Simulation summary

According to r2SCAN meta-GGA, Li2SrHf2N4 [R-3m, #166] has a computed band gap of 1.18 eV.
At the r²SCAN+rVV10 level, CsHf11Bi3 [C2/m] shows a volume of 26.1 Å³ per atom.
At the RPBE level, the (010) surface of Sr6Rh [Pnma] shows an adsorption energy of N by RPBE of -0.57 eV.
According to r2SCAN meta-GGA, CaCu2Sn(110) surface [Fm-3m, #225] has a work function of 2.79 eV.